Computed values

MgCd3Hg3Te7 (Cm), neutral Te vacancy (site 5 of 7), 42-atom cell by DFT-PBEsol → calculated energy gap between occupied and unoccupied states 0.115 eV
tetragonal YNbSi (P4/nmm), (100)-oriented surface, 5.9 Å film by SOGGA → WF 3.60 eV
rhombohedral ScCr$_2$AlS$_6$ (R3) by rSCAN → largest on-site spin moment 3.032 μ_B
Cu2O3 (Fdd2), (110) surface, 7.5 Å film by DFT-r2SCAN → mean NN distance 1.738 Å, extent of the slab's atomic coordinates along the surface normal 6.490 Å, minimum atomic pair distance r$_{min}$ 1.356 Å
tetragonal LaNiO$_2$ (P4/mmm), substitutional Rh impurity at the Ni site, 1 in 8 by PBEsol+DMFT → largest long-lived d-shell local moment in the paramagnetic state 0.886 μ_B, maximum short-time (τ = 0) d-shell moment 1.099 μ_B
hexagonal ordered Hf$_{0.5}$Ti$_{0.5}$N (P6$_3$/mmc), neutral Ti-on-Hf antisite, 32-atom cell, from the pure elements by MS1 (remark: doubtful: it includes the strain energy of another functional's geometry) → formation energy E$_f$ 0.18 eV
Hf$_2$TiSe$_2$Te$_4$, 2D sheet by DFT (LDA) → WF 5.26 eV
rhombohedral V$_2$Ti$_2$MoC$_5$ (R3m), neutral vacancy on the C sublattice (site 2 of 5), 40-atom cell, from the pure elements by PET-OMAD-S (machine-learned potential) → formation energy E$_f$ 0.06 eV
Fr4AuCl3 (Cmmm) by CAM-B3LYP → calculated widest band gap in the vicinity of the Fermi level 6.249 eV, calculated energy gap between occupied and unoccupied states 6.249 eV
monoclinic Zr$_6$C$_2$NSe$_3$ (C2/m), substitutional Cl impurity at the Se site (site 1 of 2), 1 in 9 by DFT-PBEsol → density of electronic states g(E) within roughly 0.4 eV on either side of the Fermi level 0.422 states/eV per atom
trigonal BeZn$_2$Se$_2$Te (P3m1), (11-20)-oriented surface, 6.0 Å film by DFT-HSE06 → calculated band gap 2.71 eV
A15 Mo$_3$Ge, substitutional Li impurity at the Mo site, 1 in 24 by DFT-r2SCAN → density of electronic states g(E) within roughly 0.4 eV on either side of the Fermi level 0.477 states/eV per atom
trigonal BaSr$_2$Bi$_2$ (P-3m1) by DFT-PBEsol → hole effective mass (harmonic mean over directions) 0.148 m₀, isotropic shear modulus μ (Hill approximation) 12.92 GPa, VRH-averaged elastic modulus E 33.31 GPa, elastic modulus C$_{11}$ 51.94 GPa, elastic modulus C$_{12}$ 20.80 GPa, elastic modulus C$_{13}$ 22.21 GPa
orthorhombic CaIrO$_3$ (Cmcm), (110)-oriented surface, 12.1 Å film by DFT-PBEsol (remark: doubtful) → net spin moment 0.00 μB per atom
rhombohedral K$_2$SrCr$_2$O$_8$ (R-3m), neutral vacancy on the Sr sublattice, 52-atom cell, from the pure elements by DFT-HSE06 (remark: doubtful: it includes the strain energy of another functional's geometry) → formation energy E$_f$ 12.47 eV
monoclinic LiAgBi$_2$Se$_4$ (P2/m), neutral Ag-on-Li antisite, 32-atom cell, from the pure elements by DFT-r2SCAN → formation energy E$_f$ 1.98 eV
GaAlAs2 (P3m1), neutral Al vacancy (site 3 of 3), 36-atom cell by LAK → calculated energy gap between occupied and unoccupied states 0.000 eV
monoclinic RbNaPtAs$_2$ (C2/c), neutral Li interstitial, 30-atom cell, from the pure elements by DFT-r2SCAN → formation energy E$_f$ 0.73 eV
InAl2BP4 (Amm2), Be substituting for B, 1 in 4 by DFT-r2SCAN → calculated widest band gap in the vicinity of the Fermi level 1.007 eV, calculated energy gap between occupied and unoccupied states 0.000 eV
orthorhombic Ba$_4$P$_2$O (Cmce), (110)-oriented surface, 16.2 Å film by vdW-DF-C09 → ionisation energy 1.81 eV
hcp Al, Ga substitutional, 1 in 48 by r²SCAN+SOC → density of electronic states g(E) within roughly 0.4 eV on either side of the Fermi level 0.403 states/eV per atom
tetragonal SrPdSn$_3$ (I4mm), neutral vacancy on the Pd sublattice, 25-atom cell by r²SCAN+SOC → density of electronic states g(E) within roughly 0.4 eV on either side of the Fermi level 0.333 states/eV per atom
tetragonal YTi$_2$Rh$_2$ (I4/mmm), neutral Ti-on-Rh antisite, 25-atom cell by mBEEF → density of electronic states g(E) within roughly 0.4 eV on either side of the Fermi level 0.915 states/eV per atom
monoclinic AgCd$_2$GaTe$_4$ (Pm) by DFT-PBEsol → isotropic shear modulus μ (Hill approximation) 13.01 GPa, VRH-averaged elastic modulus E 35.46 GPa, Poisson's ratio (Voigt–Reuss–Hill average) 0.363, isotropic aggregate V$_P$ 3.204 km/s, isotropic aggregate V$_S$ 1.485 km/s, elastic Debye temperature θ$_D$ 156.7 K
thortveitite (Sc2Si2O7) (C2/m), Ir substituting for Si, 1 in 8 by mBEEF (remark: doubtful: it includes the strain energy of another functional's geometry) → energy of substitution 9.41 eV
trigonal Ir$_2$BiO$_6$ (P-31m), (11-20)-oriented surface, 5.3 Å film by DFT-HSE06 (remark: not the ground state) → ionisation energy 6.18 eV
La2Ir3AgGa4 (P-4m2), neutral Ga vacancy (site 3 of 3), 30-atom cell by DFT-r2SCAN → average nearest-neighbor outward relaxation at the defect site -0.300 Å, largest atomic shift in the host crystal 1.981 Å
Cr3C2 (Cmcm), Si substituting for C (6-fold site), 1 in 12 by HSE12s (remark: doubtful: this method may have relaxed the cell to another structure than the given one) → density of electronic states g(E) within roughly 0.4 eV on either side of the Fermi level 0.381 states/eV per atom
V2Ru3Ir3 (Pm), neutral Ir vacancy (site 2 of 3), 32-atom cell by DFT-PBEsol → density of electronic states g(E) within roughly 0.4 eV on either side of the Fermi level 0.973 states/eV per atom
Cr$_2$GaC MAX phase (P6$_3$/mmc), substitutional Fe impurity at the Ga site, 1 in 8 by DFT-r2SCAN (remark: doubtful) → density of electronic states g(E) within roughly 0.4 eV on either side of the Fermi level 0.614 states/eV per atom, DOS spin polarization near E$_F$ 17.06 %, net spin magnetic moment per cell 14.31 μ_B, largest on-site spin moment 3.303 μ_B
monoclinic Na$_4$MgGe$_2$Se$_6$ (C2) by DFT-r2SCAN → E$_{form}$ -1.05 eV atom⁻¹
fluorite-type PtIn$_2$, substitutional Cr impurity at the In site, 1 in 16 by PET-OMat-S (machine-learned potential) → energy of substitution 1.63 eV